Relaxed structures from a DFT study of these cases:
- W on Ga's site with added H near the interface of amorphous SiO2 on amorphous InGaZnO4 (model 2)
- W on Ga's site near the interface of amorphous SiO2 on amorphous InGaZnO4 (model 2)

They can include metastable forms and reference structures, such as a clean host or a free molecule. Learned potentials proposed many of the starting structures, and made any amorphous part.

A periodic cell (Ga19In20O150Si35WZn20, charge +2, net moment 1 μB), relaxed in HSE06:
245
Lattice="11 0 0 0 11 0 0 0 26.7144" pbc="T T T"
In 8.374 5.741 0.05
Zn 8.95 1.133 0.121
O 6.923 1.418 0.14
Zn 10.648 3.484 0.626
O 7.225 3.925 0.552
O 6.707 6.911 0.68
Zn 5.792 0.101 0.85
O 9.678 10.479 0.83
O 6.74 9.446 0.884
Ga 2.528 10.527 1.043
Zn 2.733 7.598 1.132
O 9.808 7.777 1.251
Zn 2.288 2.623 1.686
O 4.022 6.326 1.694
O 4.17 0.055 1.793
O 9.485 2.311 1.767
O 1.494 9.17 1.764
O 0.9 4.057 2.044
O 1.503 0.893 2.148
O 9.057 5.333 2.053
In 8.515 9.174 2.13
Zn 10.521 0.629 2.221
Zn 10.789 6.474 2.264
In 7.937 3.479 2.578
In 5.799 6.709 2.567
O 3.48 3.375 2.93
O 1.551 6.831 2.911
In 2.958 5.327 3.217
O 6.609 2.083 3.353
O 7.521 7.717 3.43
O 9.025 10.81 3.409
Ga 4.567 10.374 3.503
Ga 1.66 8.577 3.588
O 6.825 5.153 3.696
Ga 8.538 6.041 3.788
O 3.539 8.878 3.777
O 6.363 10.271 3.83
In 0.17 3.618 3.911
Zn 4.805 2.489 4.006
Zn 1.912 0.704 4.079
Ga 7.49 0.708 4.188
O 9.203 4.009 4.371
O 4.532 6.404 4.385
O 10.136 6.694 4.367
O 3.828 0.72 4.535
O 0.836 9.993 4.513
O 0.496 1.809 4.813
O 1.612 4.729 5.115
Zn 6.894 8.715 5.152
Zn 9.932 10.838 5.191
Ga 5.781 5.294 5.377
O 4.602 3.817 5.484
O 1.823 7.84 5.528
Ga 3.774 7.823 5.46
O 8.566 1.308 5.589
In 0.292 6.374 6.074
O 5.071 9.114 6.077
O 8.416 9.574 6.065
Ga 2.894 3.796 6.168
O 6.691 6.838 6.227
In 8.935 3.263 6.36
Ga 1.099 9.492 6.371
O 7.018 4.305 6.522
In 4.304 0.191 6.607
O 6.087 1.131 6.603
Ga 0.804 1.629 6.735
O 2.621 1.992 6.665
O 0.012 10.982 6.883
O 4.022 6.708 6.964
O 9.545 5.35 7.081
O 2.643 10.071 7.164
Zn 7.807 0.451 7.287
O 10.792 2.988 7.375
Ga 7.759 5.869 7.411
O 10.889 8.343 7.409
Zn 6.157 2.845 7.514
Zn 5.442 7.88 7.636
Ga 9.09 8.85 7.576
O 2.929 4.301 7.906
O 8.088 2.324 8.212
O 1.035 6.087 8.155
Ga 3.009 6.102 8.376
Zn 10.895 4.551 8.467
O 8.278 7.457 8.469
O 4.289 0.722 8.82
Zn 3.224 2.585 8.755
O 8.427 10.166 8.776
Ga 0.68 7.757 9.15
O 7.319 5.237 9.181
O 2.561 7.919 9.161
In 2.626 10.431 9.19
O 1.728 1.392 9.339
O 5.297 3.2 9.259
O 5.441 8.537 9.407
O 4.308 6.085 9.779
Ga 8.718 2.725 9.864
Ga 8.78 6.225 9.929
Ga 5.66 4.875 10.012
O 0.667 9.606 9.964
Zn 9.92 10.498 10.02
O 9.708 4.36 10.207
O 10.382 7.157 10.342
In 7.22 9.021 10.265
In 5.506 1.4 10.37
O 9.91 1.426 10.484
Ga 3.983 7.834 10.536
O 3.008 3.866 10.618
Ga 0.7 1.546 10.773
O 3.458 9.833 11.044
O 7.435 2.234 11.158
O 7.907 7.165 11.304
O 6.238 10.689 11.377
O 8.863 9.739 11.577
O 5.998 4.848 11.819
O 2.473 7.442 11.848
In 1.576 9.37 11.912
O 1.045 3.032 11.983
Zn 10.551 4.497 12.015
O 4.162 1.96 12.068
O 0.971 0.429 12.204
W 2.962 3.285 12.231
O 5.088 7.881 12.248
In 7.919 0.502 12.417
In 9.691 7.883 12.388
In 4.676 9.927 12.75
Zn 6.825 3.421 12.759
In 6.746 6.474 12.919
O 10.619 6.1 12.99
O 3.473 4.682 13.158
In 3.533 6.745 13.416
O 0.286 8.809 13.602
O 6.645 1.771 13.699
In 0.431 1.71 13.758
O 10.229 3.423 13.829
O 7.977 4.763 13.755
O 2.64 9.821 13.847
O 9.403 0.676 13.871
O 8.205 7.652 13.999
O 2.301 2.602 14.307
O 5.837 10.435 14.308
O 5.34 6.46 14.494
Zn 0.423 6.065 14.645
Si 9.074 4.111 14.738
Si 1.262 9.603 14.653
Si 5.904 0.933 14.893
O 0.398 10.942 15.136
O 2.174 6.546 15.183
O 4.43 1.473 15.269
Si 9.722 10.944 15.278
Si 8.181 8.171 15.529
O 8.978 9.569 15.517
Si 3.264 2.509 15.653
O 8.302 3.113 15.712
O 9.954 5.114 15.799
Si 5.381 7.229 15.924
O 4.048 8.16 15.93
O 3.992 3.897 16.109
O 6.66 8.184 16.07
O 1.47 8.87 16.07
O 6.823 1.008 16.231
Si 2.543 7.693 16.311
O 9.438 0.912 16.511
O 8.971 7.273 16.606
Si 8.128 1.835 16.681
O 2.32 2.007 16.861
O 5.275 6.085 17.042
Si 9.429 5.87 17.22
Si 4.737 4.593 17.378
O 2.496 7.275 17.833
O 6.007 3.748 17.888
O 8.284 5.018 17.931
O 0.525 0.673 18.221
O 8.121 2.363 18.189
O 10.628 6.15 18.242
Si 1.8 1.687 18.357
Si 7.46 3.777 18.598
O 3.694 4.69 18.589
O 1.324 3.037 19.118
O 2.953 0.925 19.218
O 9.92 9.634 19.262
Si 2.6 7.772 19.378
O 3.085 9.295 19.518
Si 10.835 10.972 19.509
Si 10.9 6.456 19.834
O 1.15 7.457 19.989
Si 3.821 5.25 20.108
O 3.657 6.847 20.129
O 7.471 3.858 20.195
Si 2.673 10.687 20.244
O 9.907 1.044 20.296
O 0.159 4.998 20.498
O 9.698 7.315 20.504
O 1.085 10.608 20.483
Si 1.26 3.796 20.554
Si 9.329 8.894 20.622
O 5.27 5.042 20.69
O 2.676 4.479 20.928
O 7.736 8.976 20.94
Si 6.518 4.364 21.405
Si 9.401 0.519 21.746
O 0.994 2.678 21.686
O 3.381 10.935 21.659
O 7.784 0.473 21.809
O 9.886 9.923 21.801
O 5.645 9.85 22.186
Si 7.236 9.966 22.151
O 5.931 3.131 22.263
O 7.267 5.454 22.288
O 10.022 1.452 22.899
Si 4.42 10.648 22.855
Si 0.447 2.195 23.116
O 8.771 7.389 23.341
O 9.569 4.978 23.397
O 4.994 1.01 23.506
Si 8.218 5.874 23.517
Si 5.354 2.57 23.64
O 7.831 9.724 23.647
O 1.359 1.187 24.015
O 3.76 9.785 24.049
O 0.443 3.453 24.113
O 3.968 3.283 24.163
O 0.915 5.964 24.266
Si 8.848 8.661 24.334
Si 10.749 4.851 24.461
O 3.221 7.3 24.742
O 6.482 2.851 24.777
O 10.304 9.127 24.77
O 7.517 5.66 24.924
Si 3.962 8.672 25.201
Si 2.059 6.34 25.339
O 5.556 8.394 25.37
Si 1.161 1.287 25.627
Si 3.46 3.494 25.678
O 8.138 8.231 25.757
O 2.769 4.937 25.865
O 10.208 4.857 26.015
O 10.739 1.843 26.157
O 2.342 2.37 26.238
O 1.471 10.841 26.269
Si 6.343 2.897 26.388
Si 6.7 8.251 26.474
O 1.339 7.135 26.553
O 4.735 3.154 26.661
In 0.005 8.977 26.681
O 3.492 9.139 26.677

A periodic cell (Ga20In20O150Si35Zn20), relaxed in r2SCAN:
245
Lattice="11 0 0 0 11 0 0 0 26.7144" pbc="T T T"
O 3.479 9.146 0.015
In 8.388 5.818 0.096
In 10.998 9.052 0.058
Zn 9.025 1.178 0.249
O 6.988 1.476 0.194
Zn 10.703 3.546 0.62
O 7.22 3.988 0.575
O 6.66 6.942 0.714
O 6.782 9.505 0.923
Zn 5.886 0.195 0.988
O 9.754 10.564 1.01
Ga 2.543 10.562 1.081
Zn 2.688 7.619 1.167
O 9.731 7.824 1.282
Zn 2.342 2.591 1.726
O 3.952 6.309 1.673
O 4.225 0.046 1.803
O 9.524 2.433 1.799
O 1.482 9.185 1.779
O 0.998 4.103 2.015
O 9.051 5.362 2.098
O 1.64 0.878 2.163
In 8.487 9.235 2.269
Zn 10.577 0.752 2.44
Zn 10.694 6.57 2.357
In 7.873 3.46 2.609
In 5.725 6.685 2.593
O 3.536 3.384 2.938
O 1.474 6.865 2.938
In 2.843 5.3 3.174
O 6.572 2.024 3.393
O 7.451 7.68 3.485
Ga 4.533 10.333 3.501
O 8.891 10.837 3.538
Ga 1.628 8.618 3.609
O 6.738 5.105 3.694
In 0.056 3.641 3.805
O 3.515 8.828 3.771
Ga 8.463 6.013 3.851
O 6.313 10.198 3.866
Zn 4.791 2.469 4.052
O 0.15 1.662 4.233
Zn 1.922 0.873 4.295
Ga 7.34 0.675 4.429
O 9.133 4.095 4.399
O 4.448 6.341 4.383
O 10.044 6.772 4.406
O 3.862 0.692 4.549
O 0.833 10.035 4.537
Zn 10.052 0.157 5.12
O 1.509 4.707 5.075
Zn 6.829 8.671 5.202
Ga 5.679 5.239 5.412
O 1.773 7.83 5.547
Ga 3.704 7.757 5.472
O 8.585 1.378 5.644
O 4.518 3.735 5.58
In 0.219 6.37 6.081
O 4.987 9.028 6.121
Ga 2.741 3.71 6.154
O 6.622 6.777 6.249
O 8.237 9.605 6.172
O 2.304 1.907 6.254
O 6.172 0.999 6.367
In 8.961 3.289 6.393
Ga 0.997 9.501 6.363
O 6.99 4.265 6.476
In 4.342 0.101 6.597
O 10.921 0.009 6.91
O 3.98 6.571 6.934
O 9.482 5.336 7.111
O 2.552 10.139 7.09
Zn 7.912 0.41 7.33
Ga 0.851 1.527 7.342
Zn 6.184 2.711 7.345
O 10.839 3.03 7.359
O 10.812 8.324 7.371
Ga 7.651 5.791 7.489
Zn 5.416 7.745 7.649
Ga 9.006 8.821 7.603
O 2.766 4.183 7.922
O 0.994 6.075 8.143
O 8.108 2.277 8.178
Ga 2.941 6.045 8.361
Zn 10.834 4.563 8.505
O 8.211 7.406 8.467
O 4.239 0.754 8.727
O 8.429 10.124 8.851
Zn 3.348 2.682 8.954
O 5.487 3.127 9.042
O 2.539 7.947 9.046
O 1.635 1.381 9.093
Ga 0.649 7.771 9.12
In 2.658 10.345 9.124
O 7.225 5.197 9.264
O 5.422 8.509 9.357
O 4.21 6.052 9.753
Ga 8.619 2.725 9.87
Ga 8.717 6.19 9.937
O 0.632 9.6 9.891
Ga 5.377 4.671 10.139
Zn 9.884 10.495 10.147
O 9.674 4.356 10.165
O 9.919 1.455 10.313
O 10.353 7.149 10.296
In 7.156 9.034 10.325
In 5.288 1.563 10.535
Ga 3.987 7.85 10.518
Ga 0.704 1.59 10.658
O 3.81 3.422 10.737
O 3.45 9.79 10.944
O 7.399 2.287 11.216
O 7.935 7.182 11.311
O 6.199 10.738 11.268
O 8.813 9.732 11.648
O 1.117 3.002 11.774
O 2.483 7.429 11.753
In 1.581 9.332 11.841
Zn 10.737 4.447 11.879
O 5.856 4.924 11.935
O 0.887 0.369 12.026
O 5.119 7.941 12.194
O 4.053 1.38 12.267
Ga 3.05 3.066 12.388
In 9.746 7.816 12.407
In 7.742 0.456 12.527
In 4.528 10.295 12.716
Zn 6.878 3.525 12.769
O 10.711 6.022 12.904
In 6.793 6.548 12.924
O 2.759 4.733 13.16
In 3.701 6.54 13.183
O 0.293 8.838 13.515
In 0.494 1.721 13.589
O 8.105 4.818 13.652
O 9.379 0.737 13.805
O 6.603 1.935 13.757
O 10.396 3.479 13.84
O 2.63 9.889 13.765
Zn 1.155 5.558 13.992
O 8.289 7.655 14.014
O 6.055 10.532 14.143
O 2.355 2.429 14.332
O 5.398 6.458 14.48
Si 1.267 9.616 14.58
Si 9.192 4.19 14.689
Si 5.971 0.975 14.908
O 0.411 10.968 15.033
O 2.373 6.601 15.064
Si 9.746 0.009 15.205
O 4.466 1.307 15.393
Si 8.25 8.206 15.535
O 8.984 9.645 15.488
O 8.34 3.158 15.597
Si 3.301 2.399 15.66
O 9.946 5.142 15.813
Si 5.407 7.253 15.898
O 4.131 8.247 15.985
O 6.714 8.179 16.049
O 1.517 8.9 15.992
O 4.065 3.804 16.056
O 6.923 1.041 16.229
Si 2.604 7.718 16.209
O 9.533 0.992 16.45
Si 8.224 1.921 16.614
O 9.047 7.371 16.652
O 2.362 1.988 16.91
O 5.267 6.074 16.996
Si 9.475 5.916 17.179
Si 4.771 4.562 17.312
O 2.471 7.298 17.748
O 6.056 3.753 17.864
O 8.276 5.135 17.935
O 8.242 2.467 18.126
O 0.534 0.653 18.247
O 10.645 6.141 18.265
Si 1.804 1.681 18.381
O 3.722 4.63 18.535
Si 7.516 3.845 18.561
O 1.302 3.032 19.129
O 2.946 0.934 19.279
Si 2.607 7.765 19.291
O 9.909 9.628 19.308
O 3.085 9.292 19.499
Si 10.837 10.961 19.533
Si 10.92 6.455 19.838
Si 3.848 5.237 20.034
O 3.691 6.835 20.011
O 1.184 7.448 19.975
O 7.503 3.881 20.175
O 9.916 1.042 20.328
Si 2.668 10.663 20.263
O 0.175 5.005 20.538
O 1.079 10.579 20.515
Si 1.276 3.803 20.558
O 9.735 7.313 20.56
O 5.287 5.048 20.666
Si 9.343 8.884 20.677
O 2.706 4.487 20.888
O 7.748 8.961 21.009
Si 6.547 4.388 21.384
O 1.031 2.686 21.704
O 3.375 10.896 21.685
Si 9.414 0.525 21.784
O 7.793 0.475 21.853
O 9.896 9.925 21.858
O 5.649 9.852 22.236
Si 7.242 9.968 22.205
O 5.969 3.161 22.269
O 7.283 5.484 22.288
O 10.036 1.48 22.922
Si 4.417 10.66 22.889
Si 0.469 2.216 23.135
O 9.583 4.99 23.393
O 8.799 7.407 23.389
O 4.992 1.045 23.495
Si 8.23 5.886 23.534
Si 5.378 2.601 23.646
O 7.823 9.733 23.708
O 1.375 1.201 24.031
O 0.471 3.485 24.122
O 3.756 9.826 24.104
O 3.998 3.329 24.172
O 0.929 6.001 24.266
Si 8.851 8.676 24.394
Si 10.765 4.883 24.465
O 6.508 2.855 24.791
O 3.234 7.327 24.784
O 10.289 9.185 24.845
O 7.535 5.654 24.945
Si 3.964 8.706 25.255
Si 2.056 6.371 25.369
O 5.566 8.457 25.411
Si 1.181 1.296 25.65
Si 3.474 3.517 25.693
O 8.132 8.212 25.801
O 2.76 4.952 25.877
O 10.219 4.899 26.018
O 10.766 1.881 26.179
O 2.375 2.373 26.235
O 1.482 10.842 26.276
Si 6.373 2.934 26.406
Si 6.696 8.299 26.535
O 1.311 7.157 26.571
O 4.757 3.179 26.67
